Computed values

Compound; Case; Method; Remark; Result
clean Si(100) p(2×2) with asymmetric dimers; etch step NF3(g) → F (on 1 Si) + NF2 (on 1 Si) (NF3 breaking its N-F bond), 1.18 nm² cell; r²SCAN+rVV10; "not checked against measurements; its electronic state is in doubt"; lowest reaction energy found among the sites, separated reactants to product -4.89 eV
tetragonal (P42/nmc) ZrO₂ doped with 6.25 at.% Ti (cation basis); clamped to the polar phase's (111) plane at 0% biaxial strain, in its own lowest orientation, one quasi-random Zr30Ti2O64 cell; HSE06 on r²SCAN+rVV10 geometries; the same calculation in r2SCAN+rVV10 missed its lab check; total energy relative to the ferroelectric orthorhombic (Pca2_1) film 17.3 meV per formula unit
the gas-phase dissociation Ru(allyl)2(cod) → Ru(allyl)2 + cod; cod: 1,5-cyclooctadiene; ωB97M-V//ωB97X-D3(BJ); "not checked against measurements; a ground state's spin is unsure"; dissociation energy at 0 K 2.33 eV
c-C(CH₃)CH₂CH₂CHCH/Rh(111); -; optB88-vdW//rev-vdW-DF2; the same calculation in rev-vdW-DF2 missed its lab check; formation energy referenced to gas-phase CH₄ and H₂ 4.06 eV
hydroxylated wurtzite ZnO(0001), with 5.6 bridging OH per nm²; "band of the Mo-O stretch of OH bonded to Mo and Zn (mixed with the skeletal bend at Zn bonded to four O; bend of OH bonded to three Zn; one mode per cell) at the reacting site after the step O-H* + MoO2Cl2 → O-MoO2Cl* + HCl, 1.1 nm² cell"; PBEsol; "such values missed their lab check in r2SCAN+rVV10; the slab has an unscreened polarization field; the product may have lower forms"; harmonic frequency ω 471 cm^-1
WF₄ adsorbed on Si-terminated t-WSi₂(112); -; detailed balance with unit sticking on rev-vdW-DF2; "this method missed its lab check on binding energies; some starts fell apart, so it may be short-lived"; "log10 of the desorption rate constant in s⁻¹ at 200 °C -9.3; log10 of the desorption rate constant in s⁻¹ at 300 °C -4.8; log10 of the desorption rate constant in s⁻¹ at 400 °C -1.6"
the reaction MoCl5* → MoCl4* + Cl* on Mo(110) precovered with 10.7 H per nm²; 1.12 nm² cell; optB88-vdW//rev-vdW-DF2; "the same calculation in rev-vdW-DF2 missed its lab check on clean surfaces' barriers; the saddle has no imaginary mode on a rigid slab; the layer rearranges into a higher form than its reference, and a lower one may exist; the clean surface's value is doubtful"; transition-state destabilisation relative to the clean surface, both energies referenced to the gas (positive = less stable) 1.62 eV
cleavage of the Ge–H bond in the GeH(SiH₃)(OH)–H cluster model of SiGe by OH⁻ in aqueous solution; 3 further explicit waters, etchant at 1 mol/L, associative path; r²SCAN-D4/SMD//B3LYP-D4; "this method missed its lab check; rough, as its top isn't a saddle; ωB97M-V's barriers for Ge and SiGe are far above those from measured etch rates"; "Δ‡G at 25 °C (greatest increase from the reactants or any preceding local minimum) 93.9 kJ/mol; lg(k/s⁻¹) per bond from Eyring theory at 25 °C and c(etchant) = 1 mol/L -3.7"
gaseous IrO2H2; name: dihydridodioxoiridium; ωB97M-V//ωB97X-D3(BJ); -; energy change of the cation on relaxation from the neutral geometry -0.43 eV
zinc-blende SiGe; Fᵢ-Hᵢ associate, an ordered alloy, charge 0, atom: F with 1 Si at 1.71 Å, part of the defect; HSE06 ΔSCF on r²SCAN geometries; "such values missed their lab check, which had only other elements; one k-point can split like atoms by about 0.3 eV"; F 1s XPS chemical shift vs. interstitial F (q = -1) 1.41 eV
amorphous In-Ga-Zn oxide (In:Ga:Zn = 1:3:6); "H atom (neighbours Zn at 1.67 Å (which has 3 O), In at 2.32 Å (5 O); nearest O at 2.72 and 2.74 Å) at an O vacancy holding one H (charge 0; as H on metal; the missing O was bonded to 1 In, 2 Ga and 1 Zn; nearest metals Ga at 1.7 Å, Ga at 1.9 Å, Zn at 1.9 Å, In at 2.6 Å and Ga at 3.2 Å)"; LAK on r²SCAN geometries; "not checked against measurements; a learned potential made the glass; this form is never the stable one in HSE06"; "¹H a_iso 220 MHz; smallest-magnitude principal value of the ¹H hyperfine tensor 215 MHz; principal hyperfine parameter Aii of ¹H (second largest in magnitude) 218 MHz; ¹H hyperfine interaction along the principal axis of strongest coupling 228 MHz"
(2×2)-O/Ru(0001) (0.25 ML, hcp hollow); "N atom (bonded to 2 H and C, and to Ru of the surface; donating an H bond to O) of intact adsorbed BuNH2, coverage 0.99 per nm²"; r²SCAN ΔSCF on r²SCAN+rVV10 geometries; not checked against measurements; "core-level N 1s binding-energy shift (relative to N bonded to 2 H and C in gaseous BuNH2, after adding the adsorbate-free surface's work function) 0.05 eV; initial-state part of the N 1s shift (relative to N bonded to 2 H and C in gaseous BuNH2, after adding the adsorbate-free surface's work function) 2.98 eV; final-state (screening) part of the N 1s shift (relative to N bonded to 2 H and C in gaseous BuNH2, after adding the adsorbate-free surface's work function) -2.93 eV"